Computed values

With r2SCAN meta-GGA, we obtain for Sn2GePb5 (Cmm2) (+3% biaxial strain in the (001) plane, other dimensions held) a lowest optical phonon at the zone centre (negative if imaginary) of 15.37 cm⁻¹.
With r2SCAN meta-GGA, we obtain for L21 ZrPd₂Al a lowest optical phonon at the zone centre (negative if imaginary) of 67.66 cm⁻¹.
With r2SCAN meta-GGA, we obtain for cubic ZrCu₂Cd (Fm3̄m, cubic) a lowest optical phonon at the zone centre (negative if imaginary) of 131.2 cm⁻¹.
Calculations on NbCo4Al (F-43m) (+1.5% uniaxial strain along [001]) with HSE06 hybrid DFT yield a lowest optical phonon at the zone centre (negative if imaginary) of -41.50 cm⁻¹.
With r2SCAN meta-GGA, we obtain for rhombohedral ordered Ge₃.₅Si₁.₅C₂ (R3m, rhombohedral) a lowest optical phonon at the zone centre (negative if imaginary) of 48.08 cm⁻¹.
With HSE06 hybrid DFT, we obtain for cubic K₂YO₆I (Fm3̄m, cubic) ((001) plane strained biaxially by +1%) a lowest optical phonon at the zone centre (negative if imaginary) of 112.5 cm⁻¹.
Calculations on tetragonal Fe₄HfSi₃ (P4/mmm, tetragonal) with HISS yield a lowest optical phonon at the zone centre (negative if imaginary) of 185.8 cm⁻¹.
Calculations on KCdP (P-6m2) with r2SCAN meta-GGA yield a lowest optical phonon at the zone centre (negative if imaginary) of 94.16 cm⁻¹, a mean lattice thermal conductivity at 300 K of 2.203 W/(m K), a lattice thermal conductivity across the c axis at 300 K of 2.763 W/(m K), a lattice thermal conductivity along the c axis at 300 K of 1.083 W/(m K) and a mean lattice thermal conductivity at 300 K with a single isotope of each element of 2.232 W/(m K).